DFT results

* α-Al2O3 (R-3c), Ag on Al's site, charge 0, spin 1, about C3 symmetry, nucleus: Al with 6 O at 1.86 to 1.99 Å, 2.72 Å from the atom with the most spin: HSE06 (remark: the isotropic part lacks core polarization) principal ²⁷Al hyperfine value (smallest in size) -3.79 MHz, principal ²⁷Al hyperfine value (middle in size) -5.18 MHz, principal ²⁷Al hyperfine value (largest in size) -5.18 MHz
* wurtzite aluminum nitride (P6$_{3}$mc), scandium–titanium defect pair (ScAl–TiAl), charge 0, spin 1/2, about Cs symmetry, nucleus: Al with 4 N at 1.87 to 1.89 Å, 3.23 Å from the atom with the most spin, mean of 2 alike: HSE06 (remark: the isotropic part lacks core polarization) principal ²⁷Al hyperfine value (smallest in size) 2.65 MHz, principal ²⁷Al hyperfine value (middle in size) 3.40 MHz, principal ²⁷Al hyperfine value (largest in size) 4.72 MHz